First-principles data

HSE06 run on weberite Na₂NiGaF₇, Pb-for-Na substitution (site 1 of 2), 1 out of 8 (remark: not the ground state) finished: substitution energy = 4.97 eV